ZrTa<sub>3</sub>AlSn in #38, superlattice period 2 + 2
functional: r²SCAN
Al–neighbour distance averaged over the 10 closest atoms: 2.756 Å